DFT results

SrHf7C8 in Fmmm, orthorhombic (closely spaced dopants) was studied in MS1, where its D(E) averaged from about 0.4 eV below to about 0.4 eV above E_F equals 0.291 states/eV per atom.
Within SCAN+rVV10, a neutral scandium-on-yttrium antisite in Y2Sc2BBr5 in C2/m, monoclinic (30-atom host supercell) is found to have a D(E) averaged from about 0.4 eV below to about 0.4 eV above E_F of 0.390 states/eV per atom.
Sr2Pd3CuZn4 in P-4m2 was studied in r²SCAN, where its D(E) averaged from about 0.4 eV below to about 0.4 eV above E_F equals 0.351 states/eV per atom.
Within OFR2, a substitutional silicon impurity at the aluminum site (next to 11 Al and 1 Ni) in NiAl8 in I4/mmm, tetragonal (1 in every 24 substituted) is found to have a D(E) averaged from about 0.4 eV below to about 0.4 eV above E_F of 0.390 states/eV per atom.
tantalum disilicide in P3_112, trigonal was studied in optB88-vdW, where its D(E) averaged from about 0.4 eV below to about 0.4 eV above E_F equals 0.299 states/eV per atom.
Within WC, rutile vanadium dioxide in P4_2/mnm, tetragonal is found to have a D(E) averaged from about 0.4 eV below to about 0.4 eV above E_F of 0.563 states/eV per atom, a degree of spin polarisation around E_F of 75.02 % and a max. atomic spin moment m_s of 0.987 Bohr magnetons.
Within BEEF-vdW, a substitutional iodine impurity at the tellurium site in TiCu3Te3Se in R3m, rhombohedral (1 in every 12 substituted) is found to have a D(E) averaged from about 0.4 eV below to about 0.4 eV above E_F of 0.596 states/eV per atom.
Within LDA, a neutral aluminum-on-molybdenum antisite in MoCuAl2 in Cmmm, orthorhombic (32-atom host supercell) is found to have a D(E) averaged from about 0.4 eV below to about 0.4 eV above E_F of 0.394 states/eV per atom.
Within MS0, a neutral O vacancy in Y2ScInO in P4/mmm (30-atom cell) is found to have a D(E) averaged from about 0.4 eV below to about 0.4 eV above E_F of 0.728 states/eV per atom.
Within HISS, TaCu2Zn3 in P4/mmm, tetragonal is found to have a D(E) averaged from about 0.4 eV below to about 0.4 eV above E_F of 0.254 states/eV per atom.
A neutral Pd-on-Au antisite in Pd5AuIn4 in P4/mmm (40-atom cell) was studied in N12, where its D(E) averaged from about 0.4 eV below to about 0.4 eV above E_F equals 0.346 states/eV per atom.
Sc substituting for Ti in TiFe4Au in F-43m (1 in 4) was studied in PBEsol, where its D(E) averaged from about 0.4 eV below to about 0.4 eV above E_F equals 0.971 states/eV per atom, its degree of spin polarisation around E_F equals -26.33 %, its net magnetic moment of the simulation cell (spin only) equals 28.47 Bohr magnetons and its max. atomic spin moment m_s equals 1.928 Bohr magnetons.
Within r²SCAN+SOC, a substitutional niobium impurity at the tantalum site (next to 5 Ta and 3 W) in Ta4W3 in R-3m, rhombohedral (1 in every 16 substituted) is found to have a D(E) averaged from about 0.4 eV below to about 0.4 eV above E_F of 0.813 states/eV per atom.
Within PBEsol, a substitutional copper impurity at the cobalt site (next to 4 Ge, 2 Pd and 6 Ti) in Ti2CoPdGe2 in Amm2, orthorhombic (1 in every 6 substituted) is found to have a D(E) averaged from about 0.4 eV below to about 0.4 eV above E_F of 0.761 states/eV per atom, a degree of spin polarisation around E_F of -3.09 %, a net magnetic moment of the simulation cell (spin only) of 3.121 Bohr magnetons and a max. atomic spin moment m_s of 0.546 Bohr magnetons.
Within r²SCAN+SOC, a neutral vacant silicon site (site 2 of 4) in ZrMoSi4C6 in Pmm2, orthorhombic (48-atom host supercell) is found to have a D(E) averaged from about 0.4 eV below to about 0.4 eV above E_F of 0.234 states/eV per atom.
ScAgZn2 in Fm-3m, cubic was studied in AM05, where its D(E) averaged from about 0.4 eV below to about 0.4 eV above E_F equals 0.377 states/eV per atom.
Within OFR2, a substitutional iodine impurity at the sulfur site (site 6 of 6) in Mo3ReS6Te2 in P1, triclinic (1 in every 12 substituted) is found to have a D(E) averaged from about 0.4 eV below to about 0.4 eV above E_F of 0.254 states/eV per atom.
A neutral Ga vacancy in UPdGa in P31m (27-atom cell) was studied in LDA, where its D(E) averaged from about 0.4 eV below to about 0.4 eV above E_F equals 2.025 states/eV per atom, its degree of spin polarisation around E_F equals 58.74 %, its net magnetic moment of the simulation cell (spin only) equals 18.36 Bohr magnetons and its max. atomic spin moment m_s equals 1.821 Bohr magnetons.
Within r²SCAN, Rh2Cu5 in C2/c, monoclinic is found to have a D(E) averaged from about 0.4 eV below to about 0.4 eV above E_F of 0.911 states/eV per atom.
Within WC, LaAuAl5Ga in P4mm, tetragonal is found to have a D(E) averaged from about 0.4 eV below to about 0.4 eV above E_F of 0.294 states/eV per atom.
Within MS0, Hf substituting for Ti (site 1 of 2) in Ti4Ag3 in I4/mmm (1 in 20) is found to have a D(E) averaged from about 0.4 eV below to about 0.4 eV above E_F of 0.585 states/eV per atom.
A substitutional tantalum impurity at the zirconium site (next to 12 Zn and 4 Zr) in ScZr3Zn8 in P3m1, trigonal (1 in every 9 substituted) was studied in r²SCAN+SOC, where its D(E) averaged from about 0.4 eV below to about 0.4 eV above E_F equals 0.844 states/eV per atom.
Sc7Rh2Se2 in Imm2, orthorhombic was studied in HSE06, where its D(E) averaged from about 0.4 eV below to about 0.4 eV above E_F equals 0.483 states/eV per atom.
Within HSE06, Zn substituting for Ga in Pt4GaSn in P4/mmm (1 in 4) is found to have a D(E) averaged from about 0.4 eV below to about 0.4 eV above E_F of 0.282 states/eV per atom.